Compound  System  Functional  Remark  Result
dissociation of adsorbed SiH3N(CH3)2 into adsorbed N(CH3)2 and SiH3 on Ni/Si-terminated NiSi(010) (lattice parameters b < a < c)  -  harmonic transition-state theory on r²SCAN+rVV10//rev-vdW-DF2  the same calculation in rev-vdW-DF2 missed its lab check on barriers  log10(k1/s⁻¹), forward step, T = 200 °C 9.2; log10(k1/s⁻¹), forward step, T = 300 °C 10.1; log10(k1/s⁻¹), forward step, T = 400 °C 10.7; log10 γ at 300 °C, γ = reaction probability per gas-surface collision 0.0
dissociation of adsorbed CH3OH into adsorbed CH2OH and H on Cl-precovered Rh(211) (5.6 Cl atoms per nm²)  in-plane cell area 1.07 nm²  harmonic transition-state theory on r²SCAN+rVV10//rev-vdW-DF2  the same calculation in rev-vdW-DF2 missed its lab check on clean surfaces' barriers; the barrier may be too high, as the path starts above the reactants' lowest state; the slab's lower magnetic state isn't used  log10(k1/s⁻¹), forward step, T = 200 °C 5.6; log10(k1/s⁻¹), forward step, T = 300 °C 6.8; log10(k1/s⁻¹), forward step, T = 400 °C 7.7; log10 of the backward rate constant in site⁻¹ s⁻¹ at 300 °C and unit coverages 8.5